DFT results

| Formula | Symmetry | System | Theory | Remark | Result |
|---|---|---|---|---|---|
| FeB2 | P63/mmc | - | PET-MAD-S 1.6 (machine-learned potential) | without LO-TO splitting | top zone-centre optical mode 753 cm-1 |
| Fe2Nb | No. 139 | - | r2SCAN | without LO-TO splitting | top zone-centre optical mode 269 cm-1 |
| SnS2 | No. 227 | - | r2SCAN | - | volume per atom 23.7 Å³/atom |
| SnB2TiS6 | No. 148 | - | SevenNet-l3i5 (machine-learned potential) | - | lowest ω_opt(Γ) (< 0 if imaginary) 26.46 cm-1 |
| InTlSeI6 | No. 82 | - | TM | - | calculated band gap Eg 1.13 eV |
| AlLiRb2F6 | No. 164 | - | PET-MAD-S 1.6 (machine-learned potential) | without LO-TO splitting | top zone-centre optical mode 709 cm-1 |
| Zn4MgTe2Se3 | No. 1 | - | HSE06 | - | calculated direct band gap 2.468 eV |
| SrGe4Se2S3 | Immm | - | r2SCAN+rVV10+SOC | - | volume per atom 22.3 Å³/atom |
| Ta4CN3 | No. 6 | - | LDA | - | D(E) averaged from about 0.2 eV below to about 0.2 eV above EF 0.416 states/eV per atom |
| Li2Ga2SeTe3 | C2 | - | PBE0+SOC | - | volume per atom 28.2 Å³/atom |
| delta-Ni2Al3 | - | +2.25% shear strain between [0001] and [11-20] | PBEsol+DMFT | - | largest local d moment surviving at long times in the paramagnet 0.023 μB; largest instantaneous d-shell magnetic moment 0.938 μB; quasi-particle mass in units of the bare band mass 1.103 |
| PbSi3O8 | No. 10 | - | HISS | - | calculated direct band gap 3.872 eV |
| RuNb2Ti2 | No. 139 | - | PET-OMat-S (machine-learned potential) | without LO-TO splitting | top zone-centre optical mode 305 cm-1 |
| Zr5Co | P4/mmm | +3% shear strain between [100] and [001] | PET-OMat-S (machine-learned potential) | - | strain energy 1.815 meV/atom; shear stress component 0.932 GPa |
| NbRu3 | P63/mmc | - | HSE06 | - | lowest ω_opt(Γ) (< 0 if imaginary) -51.89 cm-1 |
| ZnHg2CdS4 | No. 8 | - | HSE06 | - | formation enthalpy -0.55 eV/atom |
| MgSO4 | No. 82 | - | r2SCAN | - | lowest ω_opt(Γ) (< 0 if imaginary) 89.14 cm-1 |
| Zn4ScCa | No. 47 | -2% biaxial strain in the (001) plane | PBEsol | - | calculated band gap Eg 0.00 eV |
| In4GaSb5 | Imm2 | - | r2SCAN+D3(BJ) | doubtful: it includes the strain energy of another functional's geometry | formation enthalpy -0.20 eV/atom |
| SnCdS2 | No. 123 | - | LAK | - | formation enthalpy -0.55 eV/atom |
| AlGa2CdLa | No. 119 | - | r2SCAN | - | c-axis resistivity scaling figure of merit (ρ0λ) 19.30 10⁻¹⁶ Ω m² |
| Al6PAs5 | P-4m2 | - | r2SCAN | - | mh* (harmonic average over directions) 0.284 m₀ |
| InMg3N3 | No. 123 | - | PBEsol | - | formation enthalpy -0.35 eV/atom |
| CaLaIr | P3m1 | - | HSE06 | - | formation enthalpy -0.44 eV/atom |
| Ca3GeO5 | No. 215 | on the lattice of Sr3GeO5 | HSE06 | - | calculated direct band gap 3.684 eV |
| NiAs-type NbS | No. 194 | - | HSE06 | - | calculated band gap Eg 0.00 eV |
| Zr3NbC2N2 | P-6m2 | - | rev-vdW-DF2 | - | volume per atom 12.0 Å³/atom |
| WMoGa2O8F2 | No. 115 | -0.8% uniaxial strain along [100] | HSE06 | - | lowest ω_opt(Γ) (< 0 if imaginary) -54.80 cm-1 |
| Cd2AsI | No. 122 | - | LDA | - | effective mass of electrons 0.06 m₀ |
| Ce3LiNa2S6 | No. 12 | - | PBEsol | - | Na–neighbour distance averaged over the 6 closest atoms 2.887 Å; Li–neighbour distance averaged over the 6 closest atoms 2.838 Å |
| TeS2 | No. 5 | +2.25% shear strain between [001] and [010] | r2SCAN+D3(BJ) | doubtful: it relaxed to a cell whose proportions differ from the given one's by over 8%; without LO-TO splitting | top zone-centre optical mode 417 cm-1 |
| NiRuY2 | No. 123 | - | PBEsol+SOC | - | D(E) averaged from about 0.4 eV below to about 0.4 eV above EF 0.490 states/eV per atom |